Computed values

GaAlAsSb (Pmm2) | PW91 | cell volume per atom: 26.7 A^3/atom
ZrCrN2 (P-6m2) | DFT-PBEsol | minimum optical phonon frequency ω_min at the Γ point (imaginary modes negative): 200.3 cm⁻¹
spinel Y₂CdS₄, ε_biax = +1.5% in the (001) plane | DFT-PBEsol | minimum optical phonon frequency ω_min at the Γ point (imaginary modes negative): 51.92 cm⁻¹
WTiO₄ (Cmmm), under uniaxial strain of +1% in the [001] direction | DFT-PBEsol | first-shell Ti bond distance (max.): 1.995 Å | ⟨ε_⊥⟩: -0.301 %